Simulation summary

[HSE06] AsI6KLi2 in R-3: formation energy = -1.0 eV/atom
[HSE06] In2Ir2MgNiTi3 in Amm2: formation energy = -0.6 eV/atom